First-principles data

the reaction SiF(CH3)2* → SiFCH3* + CH3* on Pt(111) by rev-vdW-DF2 -> transition-state Si–C bond length for the bond being broken 2.01 Å, imaginary frequency of the transition state (magnitude, rigid slab) 88 cm-1, net charge on the adsorbate at the saddle point (Bader partitioning) 0.66 e, ZPE correction to Ea,fwd -0.03 eV